Computed values

GeSn3O4 (Cm), at 2 GPa by r2SCAN+rVV10 -> me* 0.32 m₀
PbSrTi2O6 (P4mm), +3% uniaxial strain along [110] by WC (remark: doubtful) -> me* 0.61 m₀
Zn3O2S (No. 44) by LDA -> me* 0.15 m₀
ordered In0.5Ga1.5O3 (No. 8), +1.2% (100) biaxial strain by PBE -> me* 0.18 m₀
HfSiO4 (R-3m) by PBE -> me* 0.65 m₀
InAlSb2 (P3m1) by GLLB-SC -> me* 0.06 m₀
ordered ScTa0.5Nb0.5O4 (No. 3), +2.25% [010]/[100] shear strain by LDA -> me* 1.91 m₀
Al2CdSiO6 (No. 164) by optB88-vdW -> me* 0.41 m₀